1. NaEuZn₂ (P4/mmm), pressure: 1 GPa: DFT (PBE) net magnetic moment μ 0.00 μ_B/atom
2. W₂MoReSe₈ (P3m1), -0.75% biaxial strain parallel to (101̄0): PBE+D3(BJ) net magnetic moment μ 0.00 μ_B/atom